Calculations on Ga_Te in a sheet of TeSe2 (1 out of 16) with AM05 yield a work function of 5.65 eV.

Calculations on a VCuAl(001) slab [P4/nmm, tetragonal] (8.4 Å thick) with LDA yield a work function of 4.77 eV.

Calculations on a Ti2Al5(100) slab [C2/m, monoclinic] (17.0 Å thick) with r²SCAN yield a work function of 3.69 eV.

Calculations on a La3Cu(110) slab [P4/mmm, tetragonal] (7.7 Å thick) with r²SCAN yield a work function of 2.76 eV.

Calculations on a (010) film of AgF2 (about 11 Å thick, with I for the outermost F) with r²SCAN yield a work function of 5.11 eV.

With r²SCAN, we obtain for the (101) surface of TiTa4Nb5 [P4/mmm] (9.6 Å film) a work function of 3.66 eV.

Calculations on a HfNbCoSi2(010) slab [C2/m, monoclinic] (7.6 Å thick) with SG4 yield a work function of 4.34 eV.

With r²SCAN, we obtain for a (110) film of ScHf3Pt2 (about 8 Å thick (on the ordered crystal's own axes), with Li for the outermost Sc) a work function of 3.49 eV.

With GGA-PBEsol, we obtain for the (100) surface of BaMgAu2Zn [I-4m2] (8.7 Å film) a work function of 3.41 eV.

With N12, we obtain for an Au6AgSn8(10-11) slab [R-3, rhombohedral] (13.1 Å thick) a work function of 3.99 eV.

With HSE06, we obtain for the (11-20) surface of NiAs-type CoSb [P63/mmc] (9.6 Å film) a work function of 5.00 eV.

Calculations on a (010) slab of Ba3Au4 (≈12 Å thick, Au → Ni substitution at the outermost Au sites) with r²SCAN yield a work function of 2.29 eV.